| Crystal | Symmetry | System | Functional | Remark | Result |
|---|---|---|---|---|---|
| Zn2Pd | Fm-3m | using the PdAl2 cell parameters | DFT (LDA) | - | DOS within ~0.2 eV of E_F 0.309 states/eV per atom; mean carrier speed at the Fermi energy 10.88 10⁵ m/s |
| CoIrCeO6 | P312 | - | DFT-PBEsol | - | DOS within ~0.2 eV of E_F 0.763 states/eV per atom; spin polarization near the Fermi level -76.16 %; largest atomic spin magnetic moment 0.545 μ_B |
| Ti3WN4 | Cmm2 | - | DFT-r2SCAN | - | DOS within ~0.2 eV of E_F 0.426 states/eV per atom |
| La3CdO | Pm-3m | uniaxial strain ∥ [110]: +1% | DFT-PBEsol | doubtful | DOS within ~0.2 eV of E_F 0.667 states/eV per atom |
| Hf4CN3 | P-3m1 | - | DFT-PBEsol | - | DOS within ~0.2 eV of E_F 0.238 states/eV per atom; shear modulus (VRH average) 166.2 GPa; E_VRH 412.6 GPa; C11 524.5 GPa; C12 157.2 GPa; C13 113.0 GPa |
| SnHf2S4TeSe | Cm | - | DFT (LDA) | - | DOS within ~0.2 eV of E_F 0.229 states/eV per atom |
| In2Ti2N | R-3m | - | r2SCAN+D3(BJ)-ATM | - | DOS within ~0.2 eV of E_F 0.524 states/eV per atom |
| Fe4Y2Si3Ge | Amm2 | (001) biaxial strain, ε = +1.2% | DFT (LDA) | - | DOS within ~0.2 eV of E_F 0.808 states/eV per atom |
| CoZr2 | I4/mmm | - | N12 | - | DOS within ~0.2 eV of E_F 1.141 states/eV per atom; mean carrier speed at the Fermi energy 2.826 10⁵ m/s; spin polarization near the Fermi level -11.95 %; shear modulus (VRH average) 38.72 GPa; E_VRH 105.3 GPa; C11 222.7 GPa |
| MoNi5 | P-62m | - | DFT-HSE06 | - | DOS within ~0.2 eV of E_F 0.593 states/eV per atom; shear modulus (VRH average) 73.99 GPa; E_VRH 201.4 GPa; C11 360.3 GPa; C12 207.9 GPa; C13 152.0 GPa |
| Mo4SnGeC2 | P-6m2 | on the lattice of Mo4AlGeC2 | optPBE-vdW | - | DOS within ~0.2 eV of E_F 0.592 states/eV per atom |
| GaAuLa4 | P4/mmm | - | DFT-PBEsol | - | DOS within ~0.2 eV of E_F 1.047 states/eV per atom; Drude plasma energy ħω_p averaged over directions 3.799 eV; ab-plane unscreened plasma frequency 4.035 eV; c-axis unscreened plasma energy 3.275 eV; (ρλ)_avg over directions 13.29 10⁻¹⁶ Ω m²; product of resistivity and electron mean free path in the ab plane 11.70 10⁻¹⁶ Ω m² |
| Ca2PdSi | Amm2 | - | OFR2 | - | DOS within ~0.2 eV of E_F 0.593 states/eV per atom; mean carrier speed at the Fermi energy 4.144 10⁵ m/s |
| Bi4AuIn3 | I-42m | - | DFT-PBEsol | - | DOS within ~0.2 eV of E_F 0.516 states/eV per atom; shear modulus (VRH average) 4.23 GPa; E_VRH 12.25 GPa; C11 40.03 GPa; C12 38.58 GPa; C13 37.98 GPa |
| SnWSe2Te2 | P3m1 | - | SCAN | - | DOS within ~0.2 eV of E_F 0.260 states/eV per atom |
| LuTa2Ru3 | P4/mmm | - | OFR2 | - | DOS within ~0.2 eV of E_F 0.769 states/eV per atom |
| Mn2ZrAs2 | I4/mmm | - | DFT-PBEsol | - | DOS within ~0.2 eV of E_F 0.676 states/eV per atom; spin polarization near the Fermi level -20.01 %; shear modulus (VRH average) 21.28 GPa; E_VRH 60.76 GPa; C11 204.4 GPa; C12 157.3 GPa |
| SrHfPd2 | P4/mmm | - | DFT (LDA) | - | DOS within ~0.2 eV of E_F 0.575 states/eV per atom; mean carrier speed at the Fermi energy 4.598 10⁵ m/s |
| NbRu2Ge | Fm-3m | - | r2SCAN+SOC | - | DOS within ~0.2 eV of E_F 1.437 states/eV per atom; mean carrier speed at the Fermi energy 1.774 10⁵ m/s |
| PtRhRu4 | P-6m2 | - | DFT-r2SCAN | - | DOS within ~0.2 eV of E_F 1.048 states/eV per atom; Drude plasma energy ħω_p averaged over directions 7.138 eV; ab-plane unscreened plasma frequency 7.609 eV; c-axis unscreened plasma energy 6.085 eV; (ρλ)_avg over directions 5.311 10⁻¹⁶ Ω m²; product of resistivity and electron mean free path in the ab plane 4.854 10⁻¹⁶ Ω m² |
| Ag2LaBaSb2 | P-3m1 | - | DFT (LDA) | - | DOS within ~0.2 eV of E_F 0.589 states/eV per atom |
| WZr2S6 | C2/m | - | DFT-HSE06 | - | DOS within ~0.2 eV of E_F 0.416 states/eV per atom |
| WC-type NbN | P-6m2 | +3% shear strain between [11-20] and [1-100] | DFT (LDA) | - | DOS within ~0.2 eV of E_F 0.120 states/eV per atom |
| RuCoNiAl3 | P3m1 | - | DFT (LDA) | - | DOS within ~0.2 eV of E_F 0.449 states/eV per atom |
| InCu4Sc | F-43m | - | MS-PBEl | - | DOS within ~0.2 eV of E_F 0.102 states/eV per atom |
| PbSnSr2Si | Pm | - | optB88-vdW | - | DOS within ~0.2 eV of E_F 0.447 states/eV per atom |
| In2Ni4ScLa | P-6m2 | using the LaYNi4In2 cell parameters | DFT-HSE06 | - | DOS within ~0.2 eV of E_F 0.472 states/eV per atom |
| Al2Ru7 | P-3m1 | using the Fe7Al2 cell parameters | DFT-r2SCAN | - | DOS within ~0.2 eV of E_F 0.708 states/eV per atom; spin polarization near the Fermi level -6.55 %; largest atomic spin magnetic moment 1.267 μ_B |
| Mo2N | P-31m | - | DFT-HSE06 | doubtful | DOS within ~0.2 eV of E_F 0.449 states/eV per atom |
| Al2ZrSi2 | P-3m1 | - | DFT-r2SCAN | - | DOS within ~0.2 eV of E_F 0.236 states/eV per atom; Drude plasma energy ħω_p averaged over directions 3.204 eV; ab-plane unscreened plasma frequency 3.760 eV; c-axis unscreened plasma energy 1.588 eV; (ρλ)_avg over directions 32.39 10⁻¹⁶ Ω m²; product of resistivity and electron mean free path in the ab plane 23.76 10⁻¹⁶ Ω m² |
| Fe2BaSi2N | I4/mmm | - | DFT-r2SCAN | - | DOS within ~0.2 eV of E_F 0.450 states/eV per atom; spin polarization near the Fermi level -29.62 %; largest atomic spin magnetic moment 2.218 μ_B |
| AgPd3Ca2 | R-3m | - | DFT-PBEsol | - | DOS within ~0.2 eV of E_F 0.431 states/eV per atom; shear modulus (VRH average) 41.31 GPa; E_VRH 108.8 GPa; C11 161.0 GPa; C12 67.75 GPa; C13 65.17 GPa |